[r2SCAN ΔSCF on HSE06 geometries] nitrided SiO2 on Si(001), Si atom (bonded to 4 O at 1.61 to 1.63 Å; bonded to the added O; 1.6 Å into the amorphous SiO2 from the interface) at an N dangling bond (backed by two Si) with O in place of the N (charge 0; 1.9 Å into the amorphous SiO2 from the interface) in a stack (remark: atoms' shifts narrowly missed their lab check; one small model of the interface; the frozen core made Si's shifts 12% too large in test molecules; includes this model's interface dipole): core-level Si 2p binding-energy shift (relative to the mean line inside the Si without the defect) = 3.90 eV
[r2SCAN + Boltzmann transport with a constant mean free path] OsO2 (Pa-3, No. 205), r2SCAN lattice parameters and atomic positions (remark: this method missed its lab check): ordinary weak-field Hall coefficient at 295 K (negative if electron-like) = 5.79 ×10⁻¹⁰ m³/C
[harmonic transition-state theory on optB88-vdW//rev-vdW-DF2] CH3O transfer from adsorbed Al(CH3CH(CH2)CH3)(CH3O) to the Al-terminated Al3Ta(110) surface leaving adsorbed Al(CH3CH(CH2)CH3) (remark: the same calculation in rev-vdW-DF2 missed its lab check on barriers): log10 of the forward rate constant in s⁻¹ (200 °C) = 3.5, log10 of the forward rate constant in s⁻¹ (300 °C) = 5.0, log10 of the forward rate constant in s⁻¹ (400 °C) = 6.1, log10 of the backward rate constant in s⁻¹ (300 °C, per site at unit coverages) = 10.5
[RPBE on r2SCAN+rVV10 geometries] one manganese atom on an unsupported, defect-free monolayer of 1H-MoSe2 (remark: the same calculation in r2SCAN+rVV10 missed its lab check): binding energy (at its deepest site, against the free atom, positive if bound) = 0.17 eV, energy relative to the free atom (at the transition state for passing through) = 0.34 eV
[LAK on r2SCAN geometries] amorphous phase of In-Ga-Zn-O with 1:1:2 cation stoichiometry, H atom (neighbours Zn at 1.68 Å (which has 4 O), Ga at 1.70 Å (4 O); nearest O at 2.47 and 2.51 Å) at interstitial H (charge -1; as H on metal; nearest metals Zn at 1.7 Å, Ga at 1.7 Å, Zn at 2.9 Å, Zn at 3.0 Å and In at 3.3 Å) (remark: such values missed their lab check, which had only other elements; a learned potential made the glass; usually not the lowest form at this charge; includes a lasting rearrangement of the glass): quadrupole coupling C_Q of ²H = 0.049 MHz, field-gradient asymmetry η = 0.85
[r²SCAN] Si (Fd-3m, No. 227), Si-site Ga impurity at the 90-degree Shockley partial dislocation, Burgers vector 1/6⟨112⟩, line along ⟨110⟩, glide plane (111), core structure: glide set, with the single-period reconstruction, one defect per 15.4 Å of line: distance from Ga to its nearest atom (at the core, charge -1) = 2.4 Å, Löwdin charge of Ga (at the core, charge -1) = -0.24 e, distance of its best site from the core's centre (charge -1) = 3.5 Å, excess Voronoi volume of its best site in the clean core (charge -1) = 6.3 %
[LAK on r2SCAN geometries] amorphous Ga-Zn-O with Ga:Zn = 2:1, Ga atom (bonded to 5 O; 2.37 Å from the defect) at interstitial H (charge -1; as a hydroxyl; nearest metals Ga at 2.4 Å, Ga at 2.4 Å, Ga at 2.5 Å, Ga at 2.5 Å and Ga at 2.6 Å) (remark: such values missed their lab check; a learned potential made the glass; metals trap two of the electrons, and in HSE06 such forms are almost never as stable as charge +1): quadrupole coupling C_Q of ⁷¹Ga = -11.0 MHz
[r²SCAN] melt-quenched amorphous InGaZnO4 (quench rate 270 K/ps), O atom (bonded to 1 In and 3 Zn at 1.93 to 2.09 Å), melt-quench model no. 7, without defects (remark: such values missed their lab check; a learned potential made the glass): quadrupole coupling C_Q of ¹⁷O = 2.77 MHz, field-gradient asymmetry η = 0.74
[CCSD(T)//ωB97X-D3(BJ)] reaction of AlCl3 with Si2H6 to form Al(SiH3)Cl2 and SiH3Cl in the gas phase (remark: not checked against measurements; part of the path wasn't followed, so the barrier may be higher): activation enthalpy at 298 K (from separated reactants, singlet path) = 124.0 kJ/mol
[PBEsol at r2SCAN's lattice] cassiterite (SnO2), hydrogen interstitial, Cs-symmetric defect, net charge +1: bond length H-O (at the defect) = 1.013 Å, distance H···O (to the nearest acceptor that the defect's H faces) = 1.902 Å
[RPBE//r2SCAN+rVV10] β-Si3N4(0001) (initially 6.0 F/nm² + 6.0 NH/nm²) after 2.7 (N → 3 F) exchanges per nm², reaction N(surface) + 3 HF(g) → 3 F(surface) + NH3(g), surface unit cell of 1.50 nm² (remark: not checked against measurements; a rebuilt layer, which a real surface needn't reach; this coverage is unstable against its neighbours, or a lower structure was missed): mean reaction energy (from zero up to this coverage) = -1.77 eV, mean reaction energy (from 2.0 per nm² up to this coverage) = -0.78 eV
[r2SCAN+rVV10] clean Cu(111), reaction Hf(NMe2)4 → Hf(NMe2)3* + NMe2* (Hf(NMe2)4 = tetrakis(dimethylamido)hafnium) at a full inhibitor layer of hexafluoroacetylacetone (enol) (bound by Hhfac → C5HO2F6* + ½ H2; 2.7 per nm²), 1.48 nm² surface unit cell (remark: not checked against measurements; the inhibitors move aside, over an unknown barrier): reaction energy (from the separated reactants to the adsorbed products) = 0.86 eV
[rev-vdW-DF2 on r2SCAN+rVV10 geometries] amorphous-phase GeS2, reaction Ge-S + HF → Ge-F + H-S of one molecule with one Ge-S bond, on average for 3 bonds taken as representative (remark: barely checked against measurements; a learned potential made the glass; probably about 0.2 eV too low, to judge by coupled cluster on molecules): transition-state energy (relative to the free gas and the empty glass) = 0.89 eV, activation barrier (from the molecule's lowest state beside the bond) = 0.94 eV
[one-shot HSE06 on r2SCAN+rVV10 orbitals and geometries] a free-standing (100) film of 6 cation layers cut from polar orthorhombic (Pca21) ZrO2, polar axis c, 1×2 cell, bare, doped with 2 Al for Zr and 1 O vacancy per 51 Å² cell, dopants in the outermost cation layer (remark: not checked against measurements): solution energy (taking up corundum and giving off monoclinic ZrO2) = 0.026 eV per Al
[GGA-PBEsol] yttrium-doped wurtzite Al0.67Sc0.33N (16.7% of cation sites), (0001) film, in-plane biaxial strain +2%, a single quasi-random Al24Sc16Y8N48 configuration (remark: not checked against measurements): lattice constant a = 3.481 Å, lattice constant c = 4.775 Å
[r2SCAN+rVV10] amorphous HfO2 with 6.7 OH per nm², C atom (in C5H9O2; bonded to 2 O and C) of reacted tBuCOOH (split into C5H9O2 (on Hf) and H (on O)), coverage 0.84 per nm² (remark: one small patch, and a learned potential made the glass; other products may be lower): bond length C-O = 1.27 Å, bond length C-C = 1.52 Å, height above the adsorbate-free surface's top heavy atom = -0.6 Å
[HSE] ordered Sc0.125Al0.875N (Cm, No. 8), scandium-site molybdenum, ordered alloy: emission width at 300 K (electron capture at charge +2) = 0.65 eV
[r²SCAN] added hydrogen atom in amorphous Ti35Si22N43, averaged over structural models, ZPE neglected (remark: not checked against measurements; for H in metallic glasses such barriers are mostly above the measured ones; a learned potential made the glass): activation energy of permeation (per atom, from H2 gas) = 1.07 eV, activation energy of diffusion = 1.45 eV
[r²SCAN] oxygen vacancy near the a-Al2O3/a-InGaZn4O7 interface, 5.2 Å into the amorphous Al2O3 from interface 1, total charge +2, reaction: H in the O vacancy + H on a nearby anion → the vacancy + H2 (remark: one path at one site in one model; an end point may not be fully relaxed; may include a change elsewhere in the stack; more than one step, with one saddle converged; the reactants have a lower arrangement; not checked against measurements): forward barrier = 0.02 eV
[PBE0-D3(BJ)//ωB97X-D3(BJ)] gas-phase dissociative electron attachment e⁻ + TeEtCl → TeCl + C2H5⁻ (remark: not checked against measurements): thermochemical threshold energy at 0 K = 2.53 eV
[ωB97M-V//ωB97X-D3(BJ)] gas-phase dissociation SeH(tBu)⁺ → SeH⁺ + tBu (remark: not checked against measurements): dissociation energy at 0 K = 3.77 eV
[HSE06 ΔSCF on r2SCAN geometries] wurtzite BeO, beryllium–oxygen divacancy, charge 0, atom: O with 3 Be at 1.54 to 1.56 Å, 1.8 Å from the defect (remark: such values missed their lab check): core-level O 1s binding-energy shift (relative to the perfect crystal) = -1.75 eV
[r²SCAN] amorphous phase of In-Ga-Zn-O with 4:1:1 cation stoichiometry, O atom (bonded to 2 In and 2 Zn; 3.13 Å from the defect) at an O vacancy (charge +2; the missing O was bonded to 3 In and 1 Zn; nearest metals In at 2.4 Å, In at 2.4 Å, In at 2.5 Å, Zn at 2.5 Å and Zn at 3.2 Å) (remark: not checked against measurements; a learned potential made the glass; without the cell's charged background, about 0.2 eV higher per unit of positive charge; with the core hole its sign may differ): initial-state O 1s binding-energy shift (relative to its element's mean in the defect-free film) = 0.01 eV, initial-state O 1s binding-energy shift (relative to the same atom without the defect) = 0.18 eV
[r2SCAN+rVV10] amorphous Al2O3 with 7.2×10¹⁴ F atoms/cm², top Al atom (originally bonded to 2 O and 2 F) carrying 2 CH3 (the surface has 2 F fewer), surface unit cell of 1.11 nm² (remark: a state may be metastable; one patch of a glass that a learned potential made; the surface is metastable, as it has a lower form): Bader charge of the Al atom = 2.46 e, total Bader charge of the ligands = -1.55 e, outward displacement of the Al atom = 0.61 Å, length of the Al atom's shortest bond to the surface = 1.86 Å, number of the Al atom's remaining bonds to the surface = 2